* reaction Ti(C6H6)2* → Ti(cyclo[CCHCHCHCHCH])(C6H6)* + H* on Si-terminated C54-TiSi2(111) precovered with 3.9 N(CH3)2 per nm², 1.82 nm² of surface per periodic cell: optB88-vdW//rev-vdW-DF2 (remark: the same calculation in rev-vdW-DF2 missed its lab check on clean surfaces' barriers; the surface itself rearranges; the layer rearranges into a higher form than its reference, and a lower one may exist; the search may have missed a lower arrangement of the layer; it binds differently on the clean surface) change in transition-state energy from the clean surface, with both energies relative to the gas 1.49 eV